At the PBEsol level, InAlN2 (P3m1) (+1% biaxial strain parallel to (0001)) shows a lattice strain perpendicular to the (0001) planes of -0.589 %.

At the PBEsol+D3(BJ) level, Li3Cu5O4 (C2) shows a calculated band gap of 1.39 eV.

At the PBEsol level, Cu2SeTe (P-6m2) (remark: without LO-TO splitting) shows a maximum zone-center phonon frequency (no LO-TO splitting) of 188 cm-1.

At the r²SCAN level, PtInAl (F-43m) shows a formation energy from the elements of -0.70 eV/atom.